The reaction O-H* + Hf(NMe2)4 → O-Hf(NMe2)3* + HNMe2 (Hf(NMe2)4 = tetrakis(dimethylamido)hafnium) at a full inhibitor layer of trimethoxy(propyl)silane (bound by Si(nPr)(OMe)3 + H* → SiC5H13O2* + CH4O; 2.8 per nm²) on amorphous SiO2 with 4.1 OH/nm² (1.45 nm² periodic slab, gas held at 10 Pa) was studied in transition-state theory on rev-vdW-DF2//r2SCAN+rVV10 (remark: not checked against measurements; from a constrained structure, not a true saddle; one patch of a glass that a learned potential made; the slab has a lower form; with estimated vibrations), where its log₁₀ of the net reaction rate per surface site (s⁻¹) at 150 °C, side reactions ignored equals -31.3, its log₁₀ of the net reaction rate per surface site (s⁻¹) at 250 °C, side reactions ignored equals -26.4 and its log₁₀ of the net reaction rate per surface site (s⁻¹) at 350 °C, side reactions ignored equals -23.0.
The reaction MoOF3* + H2 → MoHOF2* + HF on NH2/NH-terminated a-Si3N4 (4.3 and 4.3 groups/nm², respectively) following N–H* + MoOF4(g) → N–MoOF3* + HF(g) (1.16 nm² periodic slab, gas held at 10 Pa) was studied in transition-state theory on rev-vdW-DF2//r2SCAN+rVV10 (remark: not checked against measurements; an unconfirmed saddle; its edge-sharing tetrahedra may be unusually reactive; one patch of a glass that a learned potential made; the slab has a lower form; with estimated vibrations), where its log₁₀ of the net reaction rate per surface site (s⁻¹) at 150 °C, side reactions ignored equals -14.3, its log₁₀ of the net reaction rate per surface site (s⁻¹) at 250 °C, side reactions ignored equals -10.8, its log₁₀ of the net reaction rate per surface site (s⁻¹) at 350 °C, side reactions ignored equals -8.4 and its log₁₀ of the net reaction rate per surface site (s⁻¹) at 450 °C, side reactions ignored equals -6.7.
Within transition-state theory on rev-vdW-DF2//r2SCAN+rVV10, the reaction [C4H11O3P]* + Mo(PhEt)2 → [C4H11O3P]Mo(PhEt)* + PhEt (Mo(PhEt)2 = bis(ethylbenzene)molybdenum) at a full inhibitor layer of butylphosphonic acid (bound by BuPO3H2 → PC4H10O3* + ½ H2; 5.4 per nm²) on bare W(110) (1.48 nm² cell, gas at 10 Pa) (remark: not checked against measurements; from a constrained structure, not a true saddle; the final products' energy is unknown; with estimated vibrations) is found to have a log₁₀ of the net reaction rate per surface site (s⁻¹) at 150 °C, side reactions ignored of -78.2, a log₁₀ of the net reaction rate per surface site (s⁻¹) at 250 °C, side reactions ignored of -63.9 and a log₁₀ of the net reaction rate per surface site (s⁻¹) at 350 °C, side reactions ignored of -54.1.
The reaction Ru(dmbd)(CO)3 → C9H9O3Ru* + H* (by C-H scission, on the surface's metal atoms; Ru(dmbd)(CO)3 = tricarbonyl(2,3-dimethylbutadiene)ruthenium) on Ru(0001), with a quarter layer of O in hcp hollows (2×2) (1.01 nm² cell, gas at 10 Pa) was studied in transition-state theory on r2SCAN+rVV10 (remark: this method missed its lab check on sticking probabilities; assumes that the H is carried off; with estimated vibrations), where its log₁₀ of the net reaction rate per surface site (s⁻¹) at 150 °C, side reactions ignored equals -7.7, its log₁₀ of the net reaction rate per surface site (s⁻¹) at 250 °C, side reactions ignored equals -3.7, its log₁₀ of the net reaction rate per surface site (s⁻¹) at 350 °C, side reactions ignored equals -1.0 and its log₁₀ of the net reaction rate per surface site (s⁻¹) at 450 °C, side reactions ignored equals 0.9.
The reaction [C4H11O3P]* + Ru(tmm)(CO)3 → [C4H11O3P]Ru(tmm)(CO)2* + CO (Ru(tmm)(CO)3 = tricarbonyl(trimethylenemethane)ruthenium) at a full inhibitor layer of butylphosphonic acid (bound by BuPO3H2 + OH* → PC4H10O3* + H2O; 3.3 per nm²) on amorphous HfO2 with 6.7 OH/nm² (1.19 nm² periodic slab, gas held at 10 Pa) was studied in transition-state theory on ωB97M-V//r2SCAN+rVV10 (remark: not checked against measurements; one patch of a glass that a learned potential made; with estimated vibrations), where its log₁₀ of the net reaction rate per surface site (s⁻¹) at 150 °C, side reactions ignored equals -19.6, its log₁₀ of the net reaction rate per surface site (s⁻¹) at 250 °C, side reactions ignored equals -15.9 and its log₁₀ of the net reaction rate per surface site (s⁻¹) at 350 °C, side reactions ignored equals -13.4.
The reaction O-H* + MoCl5 → O-MoCl4* + HCl at a full inhibitor layer of hexafluoroacetylacetone (enol) (bound by Hhfac + OH* → C5HO2F6* + H2O; 2.7 per nm²), less one molecule per cell, on amorphous Al2O3 with 7.2 OH per nm² (1.11 nm² cell, gas at 10 Pa) was studied in transition-state theory on optB88-vdW//r2SCAN+rVV10 (remark: not checked against measurements; one patch of a glass that a learned potential made; the slab has a lower form; with estimated vibrations), where its log₁₀ of the net reaction rate per surface site (s⁻¹) at 250 °C, side reactions ignored equals 0.8, its log₁₀ of the net reaction rate per surface site (s⁻¹) at 400 °C, side reactions ignored equals 0.2 and its log₁₀ of the net reaction rate per surface site (s⁻¹) at 550 °C, side reactions ignored equals -0.2.